Computed values

Task: estimate the r²SCAN result for a Ga atom (neighbours O at 1.81, 1.82, 1.89 and 1.90 Å; nearest metal In at 2.85 Å; 6.15 Å from the defect) at an O vacancy holding one H (charge 0; as H on metal; the missing O was bonded to 3 Ga; nearest metals Ga at 1.8 Å, Ga at 2.1 Å, Ga at 2.3 Å, Zn at 2.8 Å and Ga at 3.1 Å) in a-In–Ga–Zn–O with cation ratio In:Ga:Zn = 1:4:1 (remark: a learned potential made the glass; this form is never the stable one in HSE06).
Answer: local s spin magnetization inside the PAW sphere 0.008 electrons, p-electron spin moment of the atom within its PAW sphere 0.006 electrons and local d spin magnetization in the PAW sphere 0.000 electrons

Task: estimate the r²SCAN result for an O atom (neighbours Zn at 2.05 Å (which has 4 O), In at 2.15 Å (6 O), In at 2.20 Å (5 O), In at 2.31 Å (5 O); 3.27 Å from the defect) at an O vacancy holding one H (charge 0; as H on metal; the missing O was bonded to 1 In, 1 Ga and 2 Zn; nearest metals Ga at 1.6 Å, In at 2.0 Å, Zn at 2.6 Å, Zn at 2.7 Å and Zn at 2.7 Å) in a-In–Ga–Zn–O with cation ratio In:Ga:Zn = 5:1:6 (remark: a learned potential made the glass; it may ionize in a larger cell; this form is never the stable one in HSE06).
Answer: local s spin magnetization inside the PAW sphere 0.006 electrons and p-electron spin moment of the atom within its PAW sphere 0.050 electrons

Task: estimate the LAK on r2SCAN geometries result for an O atom (neighbours Ga at 1.79 Å (which has 3 O), Ga at 1.92 Å (5 O), Ga at 2.02 Å (5 O); 3.16 Å from the defect) at an O vacancy with one H 2.2 Å away (charge 0; as H on metal; the missing O was bonded to 2 Ga and 1 Zn; the metals nearest to the vacant site are Ga at 1.8 Å, Ga at 2.0 Å, Zn at 2.4 Å, Ga at 3.1 Å and Ga at 3.1 Å) in a-Ga-Zn-O (cation ratio Ga:Zn = 5:1) (remark: a learned potential made the glass; this form is never the stable one in HSE06).
Answer: local s spin magnetization inside the PAW sphere 0.005 electrons and p-electron spin moment of the atom within its PAW sphere 0.082 electrons

Q: What does LAK on r2SCAN geometries give for a Ga atom (neighbours O at 1.78, 1.83 and 1.90 Å; nearest metal Ga at 3.19 Å; 1.88 Å from the defect) at an O vacancy (charge +1; the missing O was bonded to 3 Ga; nearest metals Ga at 1.9 Å, Ga at 2.0 Å, Ga at 2.4 Å, Ga at 2.9 Å and In at 3.7 Å) in amorphous In-Ga oxide (In:Ga = 1:5) (remark: a learned potential made the glass; this form is never the stable one in HSE06)?
A: The local s spin magnetization inside the PAW sphere is 0.032 electrons, the p-electron spin moment of the atom within its PAW sphere is 0.050 electrons and the local d spin magnetization in the PAW sphere is 0.013 electrons.

Task: estimate the HSE06 on r2SCAN geometries result for an In atom (neighbours O at 2.05, 2.08 and 2.11 Å; H at 2.17 Å; nearest metal Zn at 2.68 Å; 1.96 Å from the defect) with the most spin in its sphere at an O vacancy holding one H (charge 0; as H on metal; the missing O was bonded to 2 In, 1 Ga and 1 Zn; nearest metals Ga at 1.8 Å, In at 2.0 Å, In at 2.5 Å, Zn at 2.6 Å and In at 3.2 Å) in reduced-density amorphous InGaZnO4 (ρ = 5.53 g cm⁻³) (remark: a learned potential made the glass; this form is never the stable one in HSE06).
Answer: local s spin magnetization inside the PAW sphere 0.156 electrons, p-electron spin moment of the atom within its PAW sphere 0.095 electrons and local d spin magnetization in the PAW sphere 0.007 electrons

Task: estimate the LAK on r2SCAN geometries result for an In atom (neighbours O at 2.10, 2.12, 2.13, 2.14 and 2.37 Å; nearest metal In at 3.11 Å; 2.0 Å from the defect) with the most spin in its sphere at an O vacancy with one H 3.6 Å away (charge 0; as H on metal; the missing O was bonded to 4 In; the metals nearest to the vacant site are In at 2.0 Å, In at 2.2 Å, In at 2.4 Å, In at 2.5 Å and In at 3.5 Å) in a-In-Zn-O (cation ratio In:Zn = 5:1) (remark: a learned potential made the glass; it may ionize in a larger cell; this form is never the stable one in HSE06).
Answer: local s spin magnetization inside the PAW sphere 0.049 electrons, p-electron spin moment of the atom within its PAW sphere 0.044 electrons and local d spin magnetization in the PAW sphere 0.010 electrons

Q: What does r²SCAN give for an H atom (neighbours Ga at 1.63 Å (which has 3 O), In at 2.27 Å (5 O); nearest O at 2.63 and 2.65 Å) at an O vacancy holding one H (charge 0; as H on metal; the missing O was bonded to 3 Ga; nearest metals Ga at 1.6 Å, Ga at 1.9 Å, Ga at 2.3 Å, In at 3.3 Å and In at 3.7 Å) in a-In-Ga-O (cation ratio In:Ga = 1:2) (remark: a learned potential made the glass; it may ionize in a larger cell; this form is never the stable one in HSE06)?
A: The local s spin magnetization inside the PAW sphere is 0.044 electrons.

Task: estimate the LAK on r2SCAN geometries result for a Ga atom (neighbours O at 1.80, 1.83 and 1.89 Å; H at 1.58 Å; nearest metal Zn at 2.82 Å; 1.58 Å from the defect) at an O vacancy holding one H (charge 0; as H on metal; the missing O was bonded to 2 Ga and 1 Zn; nearest metals Ga at 1.8 Å, Ga at 1.8 Å, Zn at 1.9 Å, Zn at 3.3 Å and Zn at 3.4 Å) in a-Ga-Zn-O (cation ratio Ga:Zn = 1:5) (remark: a learned potential made the glass; it may ionize in a larger cell; this form is never the stable one in HSE06).
Answer: local s spin magnetization inside the PAW sphere 0.000 electrons, p-electron spin moment of the atom within its PAW sphere 0.004 electrons and local d spin magnetization in the PAW sphere 0.009 electrons

Q: What does HSE06 on r2SCAN geometries give for an O atom (neighbours Zn at 1.96 Å (which has 4 O), Zn at 1.98 Å (4 O), Zn at 2.01 Å (5 O), In at 2.12 Å (4 O); 3.17 Å from the defect) at an O vacancy with one H 2.0 Å away (charge 0; as H on metal; the missing O was bonded to 2 In and 2 Zn; the metals nearest to the vacant site are Zn at 1.9 Å, In at 2.0 Å, In at 2.2 Å, Zn at 3.0 Å and Zn at 3.3 Å) in a-In-Zn-O (cation ratio In:Zn = 1:2) (remark: a learned potential made the glass; it may ionize in a larger cell; this form is never the stable one in HSE06)?
A: The local s spin magnetization inside the PAW sphere is 0.005 electrons and the p-electron spin moment of the atom within its PAW sphere is 0.048 electrons.

Task: estimate the LAK on r2SCAN geometries result for an O atom (neighbours Ga at 1.83 Å (which has 3 O), Zn at 1.90 Å (3 O), Zn at 1.92 Å (4 O); 2.26 Å from the defect) at an O vacancy holding one H (charge 0; as H on metal; the missing O was bonded to 2 Ga and 1 Zn; nearest metals Ga at 1.7 Å, Ga at 1.9 Å, Zn at 2.0 Å, Zn at 3.1 Å and Ga at 3.3 Å) in amorphous Ga-Zn oxide (Ga:Zn = 2:1) (remark: a learned potential made the glass; it may ionize in a larger cell; this form is never the stable one in HSE06).
Answer: local s spin magnetization inside the PAW sphere 0.004 electrons and p-electron spin moment of the atom within its PAW sphere 0.043 electrons

Q: What does LAK on r2SCAN geometries give for an O atom (neighbours Zn at 1.85 Å (which has 3 O), In at 2.06 Å (4 O), In at 2.10 Å (6 O); 3.24 Å from the defect) at an O vacancy with one H 6.0 Å away (charge 0; as H on metal; the missing O was bonded to 1 In and 2 Ga; the metals nearest to the vacant site are In at 2.0 Å, Zn at 2.2 Å, Ga at 2.5 Å, Ga at 3.0 Å and In at 3.1 Å) in a-In–Ga–Zn–O with cation ratio In:Ga:Zn = 2:3:1 (remark: a learned potential made the glass; this form is never the stable one in HSE06)?
A: The local s spin magnetization inside the PAW sphere is 0.007 electrons and the p-electron spin moment of the atom within its PAW sphere is 0.053 electrons.

Q: What does LAK on r2SCAN geometries give for an H atom (neighbours In at 1.81 Å (which has 4 O), In at 2.02 Å (3 O); nearest O at 2.45 and 2.69 Å) at an O vacancy with one H 2.7 Å away (charge 0; as H on metal; the missing O was bonded to 3 In; the metals nearest to the vacant site are In at 1.7 Å, Zn at 2.4 Å, In at 2.5 Å, Zn at 2.5 Å and Zn at 3.2 Å) in a-In-Zn-O (cation ratio In:Zn = 2:1) (remark: a learned potential made the glass; the structure isn't a minimum in HSE06; it may ionize in a larger cell; this form is never the stable one in HSE06)?
A: The local s spin magnetization inside the PAW sphere is 0.044 electrons.

Task: estimate the HSE06 on r2SCAN geometries result for an In atom (neighbours O at 2.06, 2.09, 2.10, 2.20 and 2.26 Å; nearest metal Ga at 3.08 Å; 4.66 Å from the defect) at an O vacancy (charge +1; the missing O was bonded to 1 In and 2 Ga; nearest metals Ga at 1.6 Å, In at 2.1 Å, Ga at 2.8 Å, In at 3.4 Å and Ga at 3.5 Å) in a-In-Ga-O (cation ratio In:Ga = 1:1) (remark: a learned potential made the glass).
Answer: local s spin magnetization inside the PAW sphere 0.005 electrons, p-electron spin moment of the atom within its PAW sphere 0.002 electrons and local d spin magnetization in the PAW sphere 0.001 electrons